Calculations on W(110), with half a layer of O in threefold hollows (2×1), after adsorbing 21.2 F per nm² (1.13 nm² cell) with r2SCAN+rVV10 (remark: a rebuilt layer, which a real surface needn't reach; from a provisional projection) yield an average ICOHP of intact back bonds to O and W before modification, for surface W that bonds to 1 added F of -2.60 eV and an average ICOHP of intact back bonds to O and W after modification, for surface W bonded to 1 added F of -2.64 eV.